Computed values

Q: What does r2SCAN+rVV10 give for LiB [R-3m]?
A: The ΔEf is -0.19 eV/atom.

Task: estimate the r2SCAN+rVV10 result for α-tin monoselenide.
Answer: ΔEf -0.48 eV/atom
Measurements on it find a formation enthalpy of -94.1 kJ/mol (298 K).

Task: estimate the r2SCAN+rVV10 result for La3InB (lanthanum indium boride) [Pm-3m].
Answer: ΔEf -0.26 eV/atom

Task: estimate the r2SCAN+rVV10 result for ZrAsTe [Immm].
Answer: ΔEf -1.03 eV/atom

Task: estimate the r2SCAN meta-GGA result for antiperovskite lithium oxybromide.
Answer: ΔEf -1.85 eV/atom

Q: What does r2SCAN+rVV10 give for Cs2NaSbI6 [P21/c]?
A: The ΔEf is -1.17 eV/atom.

Task: estimate the r2SCAN meta-GGA result for Na3ScV2O8 (sodium scandium vanadium oxide) [P-3].
Answer: ΔEf -2.71 eV/atom

Task: estimate the r2SCAN+rVV10 result for V2CP MAX phase.
Answer: ΔEf -0.81 eV/atom

Task: estimate the r2SCAN meta-GGA result for CaRuF6 [R-3].
Answer: ΔEf -2.84 eV/atom

Q: What does r2SCAN+rVV10 give for CsNaS (cesium sodium sulfide) [P4/nmm]?
A: The ΔEf is -1.33 eV/atom.

Task: estimate the DFT (PBE) result for YScPd2 [Fm-3m].
Answer: ΔEf -0.86 eV/atom

Q: What does r2SCAN meta-GGA give for ScPt3Ge (scandium platinum germanide) [P4mm]?
A: The ΔEf is -0.89 eV/atom.

Q: What does r2SCAN+rVV10 give for Li3N (lithium nitride) [Pm-3m]?
A: The ΔEf is -0.45 eV/atom.
Measurements on Li3N (P6/mmm) find a formation enthalpy of -165 kJ/mol (298 K).

Task: estimate the r2SCAN meta-GGA result for W5Ge3 (tungsten germanide) [I4/mcm].
Answer: ΔEf 0.23 eV/atom

Q: What does r2SCAN meta-GGA give for BaBe4Si3 (barium beryllium silicide) [P4/mmm]?
A: The ΔEf is 0.06 eV/atom.

Q: What does r2SCAN+rVV10 give for ScCuZnP2 (scandium copper zinc phosphide) [P3m1]?
A: The ΔEf is -0.83 eV/atom.

Task: estimate the DFT (PBE) result for BaOs2P2 (barium osmium phosphide) [I4/mmm].
Answer: ΔEf -0.69 eV/atom

Task: estimate the r2SCAN meta-GGA result for the Gd-Y-Pt-In compound Gd3Y2Pt2In [I-42m].
Answer: ΔEf -0.88 eV/atom

Q: What does r2SCAN meta-GGA give for the Y-Ni-Ga compound Y2Ni2Ga [Immm]?
A: The ΔEf is -0.55 eV/atom.

Task: estimate the r2SCAN+rVV10 result for the Ca-Yb-Ni compound CaYbNi4 [F-43m].
Answer: ΔEf -0.21 eV/atom

Q: What does r2SCAN meta-GGA give for the Mn-Ga compound MnGa4 [Im-3m] (no spin)?
A: The ΔEf is -0.08 eV/atom.

Task: estimate the DFT (PBEsol) result for BaPd2Ga2 [I4/mmm].
Answer: ΔEf -0.67 eV/atom

Task: estimate the r2SCAN+rVV10 result for Ba4BeZnP4 (barium beryllium zinc phosphide) [I222].
Answer: ΔEf -1.09 eV/atom

Q: What does r2SCAN meta-GGA give for the Sm-Pt-Ag-Sn compound SmPtAgSn2 [P4/nmm]?
A: The ΔEf is -0.68 eV/atom.